Computed values

## Zr6Sn2O [P4/mnc]
r2SCAN meta-GGA results
Drude plasma energy ħΩ_p: 2.25 eV
root mean square (RMS) electron velocity on the Fermi surface: 2.60 ×10⁵ m/s
interconnect figure of merit ρλ: 27.4 ×10⁻¹⁶ Ω m²
minimum plasma energy ħω_p: 2.19 eV
ω_p,max: 2.37 eV
electrical resistivity times electron mean free path (ρ·λ) for transport along the best axis: 25.0 ×10⁻¹⁶ Ω m²